Calculated properties

We ran r2SCAN+rVV10 on La7Te8 (1 0 0) [P4_332, cubic] and found that its surface energy is 0.6 J m⁻².
We ran DFT (r2SCAN) on Ti2GaNi4Li5O12 (0 2 1) [C2, monoclinic] (remark: may be polar) and found that its surface energy is 1.4 J m⁻².
When PdKCsP2 (1 3 0) [Cmcm, orthorhombic] is calculated with r2SCAN+rVV10, the surface energy is 0.4 J m⁻².
When W2BaLi2O8 (0 0 1) [P2_1/c, monoclinic] is calculated with DFT (r2SCAN), the surface energy is 0.4 J m⁻².